{"compound": "CdSb2", "space_group": "Pna21", "method": "r2SCAN+rVV10", "remark": "doubtful: it includes the strain energy of another functional's geometry", "heat of formation [eV atom⁻¹]": 0.0}